Task: estimate the r²SCAN result for FePd₈ (I4/mmm).
Answer: E_form -0.1 eV atom⁻¹